Calculated properties

DFT (LDA) gives the H<sub>i</sub> defect in monoclinic Al<sub>3</sub>BO<sub>6</sub> (P2<sub>1</sub>) an excess volume of the cell with one added H atom over the pristine cell of 10.6 Å3 and a change in total magnetic moment of the cell on adding one H atom of 0.00 Bohr magnetons.